Computed values

Compound & Space group & System & Theory & Remark & Result \\
\hline
hydroxylated α-Al₂O₃ (0001) facet with bridge-bonded OH at a surface concentration of 15.3/nm² & - & O atom (in C8H11O2Si; bonded to C and Si; accepting an H bond from O; one of 2 alike) of the adsorbed product of the step O-H* + SiPh(OMe)3 → O-SiPh(OMe)2* + MeOH, θ = 0.73 nm⁻² & r²SCAN ΔSCF on r²SCAN+rVV10 geometries & its lab check passed, but had no case like this; the product may have lower forms & O 1s core-level binding energy (CLBE, from the surface's pre-adsorption vacuum level, aligned to one measured peak) 536.93 eV; XPS chemical shift of O 1s from the substrate component 2.69 eV; O 1s core-level shift excluding final-state screening, relative to the same line of the substrate 2.06 eV; final-state contribution to the O 1s core-level shift relative to the substrate peak 0.63 eV \\
gaseous Al(O2CH)2⁻ & - & singlet, rearranged, anion of: bis(formato)aluminium & ωB97X-D3(BJ) & - & ZPVE 1.261 eV \\
gaseous TaH2 & - & - & PBE0-D3(BJ) & - & closest Ta-H separation between the central atom and its ligands 1.771 angstrom; longest Ta–H distance from central atom to ligand 1.781 angstrom; intrinsic atomic orbital partial charge on the central tantalum 0.60 e; q(Ta) of the central atom from Bader analysis 1.01 e \\
InCl₃ on an otherwise clean Rh(111) surface & - & not dissociated, surface concentration 1.01E14 cm-2 & r²SCAN+rVV10 & this method missed its lab check; counts from the monomer, though the vapour can be largely dimers; at best metastable, as a reacted form is lower in r2SCAN+rVV10 & adsorption energy E_ads (negative = exothermic) -3.03 eV \\
ferroelectric orthorhombic ZrO₂ & - & beryllium substituting for zirconium & DD-RSH-CAM & - & E(0/2-) - E_VBM 2.21 eV; E_CBM - E(0/2-) 4.26 eV \\
InGaZnO₄ (amorphous) & - & O atom (bonded to 1 In and 2 Ga; 2.76 Å from the defect) at interstitial H (charge -1; as H on metal; nearest metals Zn at 1.7 Å, In at 1.8 Å, Ga at 2.9 Å, Zn at 3.0 Å and In at 3.2 Å) & LAK on r²SCAN geometries & such values missed their lab check; a learned potential made the glass; usually not the lowest form at this charge; includes a lasting rearrangement of the glass & ¹⁷O C_Q 3.66 MHz \\
Al(Me-amd) adsorbed on Al/Rh-terminated RhAl(110) & - & Me-amd: N,N'-dimethylacetamidinate & rev-vdW-DF2 & this method missed its lab check & E_form using solid Al and CH₄, NH₃ and H₂ gases as references 1.61 eV \\
single Cu impurity atom in glassy SiO₂ with 1 OH group to 6 Si & - & 0 charge state, average over supercells & HSE06 on r²SCAN geometries & not checked against measurements; the glass is a bond-switching model; a lower path may be missing & barrier to diffuse 10 Å from its lowest-energy site 1.64 eV \\
bcc Mo asymmetric Σ27 35.4° (1 4̄ 1)/(1̄1 4̄ 5) grain boundary with interstitial C & - & 67 sites prescreened with a machine-learned potential, this one at rank 7 from the most stable, 0.79 solute atoms per square nanometre & PBEsol & not checked against measurements & segregation energy E_seg, referenced to the lowest-energy site in bulk Mo (negative means segregation is favorable) -2.05 eV \\
Nb & Im3̄m & vacancy-trapped carbon, carbon uptake from CH₄ with H₂ evolution, at a site bordered by 6 Nb, counting the cost of creating the vacancy & RPBE on rescaled r²SCAN geometries & not checked against measurements & energy of solution ΔE_sol (ZPE not included) 2.83 eV; E_sol incl. r2SCAN ZPE 2.29 eV \\
gaseous OsOCl & - & name: chlorooxoosmium & ωB97X-D3(BJ) & - & osmium–oxygen distance 1.639 angstrom; osmium–chlorine distance 2.190 angstrom; bond angle ∠(Cl–Os–O) 140 degrees \\
the aqueous cleavage of the Si-Ge bond of SiH2(OH)-GeH3 (a cluster model of SiGe) by HF2⁻ & - & 3 further explicit waters, etchant at 1 mol/L, associative path & DLPNO-CCSD(T)/CBS//B3LYP-D4 plus ωB97M-V/SMD solvation & this method missed its lab check & ΔG(separated reactants → product complex) at 25 °C -92.8 kJ/mol \\